DFT results

Within r²SCAN, Au-197 Moessbauer spectrometry of Ag2AuZn (I4/mmm, #139) is found to have a quadrupole splitting (Au) of 0.18 mm/s, a field gradient Vzz (Au) of 1.71 ×10²¹ V/m² and a field gradient's asymmetry (Au) of 0.00.
Within r²SCAN, Au-197 Moessbauer spectrometry of Cs2Au2Tl (C2/c, #15) is found to have a quadrupole splitting (Au) of 2.07 mm/s, a field gradient Vzz (Au) of 18.9 ×10²¹ V/m² and a field gradient's asymmetry (Au) of 0.42.
Au-197 Moessbauer spectrometry of ZrNiRhAu (Pmmm, #47) was studied in r²SCAN, where its quadrupole splitting (Au) equals 1.07 mm/s, its field gradient Vzz (Au) equals 9.93 ×10²¹ V/m² and its field gradient's asymmetry (Au) equals 0.30.
Ir-193 Moessbauer spectrometry of RhIr2InB (P4/mmm, #123) was studied in r²SCAN, where its quadrupole splitting (Ir) equals -2.82 mm/s, its field gradient Vzz (Ir) equals -18.2 ×10²¹ V/m² and its field gradient's asymmetry (Ir) equals 0.18.
Within r²SCAN, the 193Ir Mössbauer spectrum of ZrIrAl5 (P4/mmm) is found to have a quadrupole splitting (Ir) of 1.19 mm/s, a field gradient Vzz (Ir) of 7.73 ×10²¹ V/m² and a field gradient's asymmetry (Ir) of 0.00.
Within r²SCAN, Au-197 Moessbauer spectrometry of CaAuZn2Sn (I4mm, #107) is found to have a quadrupole splitting (Au) of -0.87 mm/s, a field gradient Vzz (Au) of -8.16 ×10²¹ V/m² and a field gradient's asymmetry (Au) of 0.00.
Within r²SCAN, Ir-193 Moessbauer spectrometry of Mg2Ir2Zn3 (C2/m, #12) is found to have a quadrupole splitting (Ir) of -0.81 mm/s, a field gradient Vzz (Ir) of -4.66 ×10²¹ V/m² and a field gradient's asymmetry (Ir) of 0.88.
Au-197 Moessbauer spectrometry of Zr2Pd3Au (P4mm, #99) was studied in r²SCAN, where its quadrupole splitting (Au) equals -1.91 mm/s, its field gradient Vzz (Au) equals -18.0 ×10²¹ V/m² and its field gradient's asymmetry (Au) equals 0.00.
Within r²SCAN, Ir-193 Moessbauer spectrometry of La3Ir2Sn7 (Cmmm, #65) is found to have a quadrupole splitting (Ir) of -0.60 mm/s, a field gradient Vzz (Ir) of -3.88 ×10²¹ V/m² and a field gradient's asymmetry (Ir) of 0.18.
Ir-193 Moessbauer spectrometry of Ti3Ir2In3 (P-62m, #189) was studied in r²SCAN, where its quadrupole splitting (Ir) equals 1.70 mm/s, its field gradient Vzz (Ir) equals 11.0 ×10²¹ V/m² and its field gradient's asymmetry (Ir) equals 0.00.
Au-197 Moessbauer spectrometry of SrCaCuAu (Amm2, #38) was studied in r²SCAN, where its quadrupole splitting (Au) equals 2.22 mm/s, its field gradient Vzz (Au) equals 20.9 ×10²¹ V/m² and its field gradient's asymmetry (Au) equals 0.06.
Within r²SCAN, the 197Au Mössbauer spectrum of SrAuO2 (Pmma) is found to have a quadrupole splitting (Au) of 3.50 mm/s, a field gradient Vzz (Au) of 30.3 ×10²¹ V/m² and a field gradient's asymmetry (Au) of 0.76.